First-principles data

crystal; symmetry; functional; result
BaMgTe4Ti; I-4; r2SCAN; net spin moment 0.00 Bohr magnetons per atom
Ge2O6Re; P-31m; r2SCAN; "density 8.00 g/cc; cohesive energy of the solid 5.24 eV atom⁻¹"
BaBiLuO6Sr; Pc; r2SCANh; net spin moment 0.00 Bohr magnetons per atom
Fe2Mn2Si5V2; Ibam; r2SCAN; compression modulus 169 GPa
Pb2TiTcO6; C2/m; r2SCAN; "magnetic polarization J 0.00 T; energy change from FM to the most stable non-FM ordering -89 meV per magnetic atom"
NbTc2 (102); I4/mmm; r2SCAN; E_surf 2.74 J/m^2
Co3Mn (010); Immm; r2SCAN; work function 4.59 eV
Cd3IrO6; R3; r2SCAN; decomposition energy (negative if stable) 36 meV atom⁻¹